## HfSiC2 (Cm), Al-for-Si substitution (site 1 of 4), 1-in-12 replacement
PET-OMAD-S (machine-learned potential) results
ΔE_sub: 0.7 eV

## Te6O11Br2 (Cmcm), Bi substituting for Te (3-fold site), 1 in 12
PBE+D3(BJ) results
ΔE_sub: 0.3 eV

## Ge7Si (R3m), Al substituting for Ge (site 3 of 7), 1 in 28
LDA results
remark: doubtful: it includes the strain energy of another functional's geometry
ΔE_sub: 0.3 eV

## Mo2WS5Se (P3m1), V substituting for W, 1 in 4
PET-OMat-S (machine-learned potential) results
remark: doubtful: it includes the strain energy of another functional's geometry
ΔE_sub: -0.3 eV

## TaZr2C2N (I4/mmm), W-for-Zr substitution, 1-in-10 replacement
TPSS results
remark: doubtful: it includes the strain energy of another functional's geometry
ΔE_sub: 2.4 eV

## SnSb2S2Te2 (R3m), As substituting for Te (3-fold site), 1 in 8
rev-vdW-DF2 results
ΔE_sub: 0.1 eV

## Zn5SeTe4 (R3m), Hg substituting for Zn (site 1 of 5), 1 in 20
MACE-MPA-0+D3(BJ) (machine-learned potential) results
ΔE_sub: 0.8 eV

## scandium indium gallium nitride Sc2InGa3N6 (Pm), Al-for-Ga substitution (site 3 of 3), 1-in-6 replacement
PET-MAD-S 1.6+D3(BJ) (machine-learned potential) results
ΔE_sub: -2.2 eV

## Al2In3As4Sb (P1), Pb-for-In substitution (site 1 of 3), 1-in-9 replacement
PET-OMAD-S (machine-learned potential) results
ΔE_sub: 1.1 eV

## Pt-Au compound PtAu4 (R-3m), Pb-for-Pt substitution, 1-in-7 replacement
GGA-PBEsol results
remark: doubtful
ΔE_sub: 0.3 eV

## In3Ga2AlP6 (P1), Sn substituting for In (site 1 of 2), 1 in 9
GGA-PBEsol results
remark: doubtful
ΔE_sub: 1.2 eV

## Pt-Hg compound Pt3Hg (Pm-3m), Ga-for-Hg substitution, 1-in-8 replacement
GGA-PBEsol results
ΔE_sub: -1.8 eV